DFT results

- oxygen vacancy with incorporated sulfur near the interface between amorphous SiO<sub>2</sub> and the amorphous InGaZnO<sub>4</sub> beneath it, 1.2 Å into the a-InGaZnO<sub>4</sub> from interface 2: HISS (remark: one site in one model; includes a wider rearrangement of the stack; a lower structure may be missing; not checked against measurements) E<sub>b</sub>(S) at E<sub>F</sub> = E<sub>V</sub> of a-InGaZnO<sub>4</sub> (vs. free S atom, E<sub>b</sub> > 0 means bound) -0.63 eV, detachment energy of sulfur as a free atom when the Fermi level lies at midgap of amorphous InGaZnO<sub>4</sub> 2.93 eV
- oxygen vacancy with incorporated sulfur near the interface between amorphous HfO<sub>2</sub> and the amorphous InGaZn<sub>4</sub>O<sub>7</sub> beneath it, 0.6 Å into the a-InGaZn<sub>4</sub>O<sub>7</sub> from interface 1: HSE06 hybrid DFT (remark: one site in one model; a nearby site is lower; a lower state of another sort isn't counted; includes a wider rearrangement of the stack; a lower structure may be missing; not checked against measurements) energy released on binding a free S atom, with the defect in charge state +2 both before and after 2.84 eV, E<sub>b</sub>(S) at E<sub>F</sub> = E<sub>V</sub> of a-InGaZn<sub>4</sub>O<sub>7</sub> (vs. free S atom, E<sub>b</sub> > 0 means bound) 6.90 eV, detachment energy of sulfur as a free atom when the Fermi level lies at midgap of amorphous InGaZn<sub>4</sub>O<sub>7</sub> 4.43 eV, S binding energy with E<sub>F</sub> at the conduction band edge of a-InGaZn<sub>4</sub>O<sub>7</sub> (free-atom reference, positive = bound) 3.77 eV